DFT results

## MgBaPF [P4/nmm]
LDA results
enthalpy of formation: -2.2 eV/atom

## scandium bismuth oxide (ScBiO₃) [P-3m1]
MACE-MPA-0 (machine-learned potential) results
enthalpy of formation: -2.4 eV/atom

## Ta₂MoRe intermetallic [Fm-3m]
MACE-MPA-0 (machine-learned potential) results
enthalpy of formation: -0.3 eV/atom

## lead tin selenide (Pb₄SnSe₅) [R-3m]
PBEsol results
enthalpy of formation: -0.5 eV/atom

## CoAgCu₂Al₆ intermetallic [P3m1]
HSE06 results
enthalpy of formation: -0.2 eV/atom

## ordered RuIn₀.₂Al₀.₈ [P4/mmm]
PBEsol results
enthalpy of formation: -0.5 eV/atom

## Ti₆RhPd intermetallic [Pm-3]
PBEsol results
enthalpy of formation: -0.4 eV/atom

## Ti₂MoAl₃ intermetallic [Cmmm]
vdW-DF-cx results
remark: doubtful: it includes the strain energy of another functional's geometry
enthalpy of formation: -0.4 eV/atom

## lead silicide (Pb₇Si) [P-4m2]
PBEsol results
enthalpy of formation: 0.4 eV/atom

## Mo₂NbS₄Se₂ [P3m1]
LAK results
remark: doubtful: it includes the strain energy of another functional's geometry
enthalpy of formation: -0.9 eV/atom

## Ta₃HfCN₂ [Imm2]
PET-OMAD-S (machine-learned potential) results
enthalpy of formation: -1.1 eV/atom

## CoPd2NiSi4 [Pm]
r2SCAN results
enthalpy of formation: -0.4 eV/atom

## TaCo₂Pd intermetallic [Pmmn]
PET-OMat-S (machine-learned potential) results
enthalpy of formation: -0.2 eV/atom

## BaTiF6 [R-3m]
RPA@r2SCAN results
enthalpy of formation: -3.8 eV/atom

## ZrHf₂GeS₈ [Cmmm]
SevenNet-l3i5 (machine-learned potential) results
enthalpy of formation: -1.1 eV/atom

## Pt₂CuAl₄ intermetallic [C2/m]
HSE06 results
enthalpy of formation: -0.7 eV/atom

## C24H10F24N10Rh2 [P-1]
vdW-DF-cx results
remark: doubtful: it includes the strain energy of another functional's geometry
enthalpy of formation: -0.8 eV/atom

## Al₂In₂SbAs₃ [P3m1]
MACE-MPA-0 (machine-learned potential) results
enthalpy of formation: -0.3 eV/atom

## AgCu₄NiSn₂ intermetallic [Pmm2]
PBEsol results
enthalpy of formation: 0.0 eV/atom

## calcium chromium oxide (Ca₂Cr₂O₅) [P4/mmm]
HSE06 results
remark: not the ground state
enthalpy of formation: -2.5 eV/atom

## YPd2Al3 [P6/mmm]
PBEsol results
enthalpy of formation: -0.9 eV/atom

## SnZn5Se2Te4 [P3m1]
PET-MAD-S 1.6 (machine-learned potential) results
enthalpy of formation: -0.5 eV/atom

## PtCu₆Al₇ intermetallic [P2/m]
BEEF-vdW results
enthalpy of formation: -0.3 eV/atom

## AgEuTeF [P4/nmm]
PBEsol results
enthalpy of formation: -1.9 eV/atom

## YZr₂Al₄ intermetallic [I4/mmm]
r2SCAN results
enthalpy of formation: -0.5 eV/atom

## MnP₂Se₂ [P-3m1]
rev-vdW-DF2 results
enthalpy of formation: 0.1 eV/atom

## CsUAuTe3 [Cmcm]
HSE06 results
remark: doubtful: it includes the strain energy of another functional's geometry
enthalpy of formation: -1.1 eV/atom

## SnSc₆GeS₄ [C2/m]
r2SCAN results
enthalpy of formation: -1.7 eV/atom

## Zr10NbW [P-1]
HSE06 results
remark: doubtful: it includes the strain energy of another functional's geometry
enthalpy of formation: 0.1 eV/atom

## K₂CP₂ [C2/m]
RPA@r2SCAN results
enthalpy of formation: -0.2 eV/atom

## Co3Pt [I4/mmm]
optB86b-vdW results
remark: doubtful: it includes the strain energy of another functional's geometry
enthalpy of formation: 0.0 eV/atom

## tin telluride (Sn₂Te) [Cmcm]
r2SCAN results
remark: doubtful: it includes the strain energy of another functional's geometry
enthalpy of formation: -0.1 eV/atom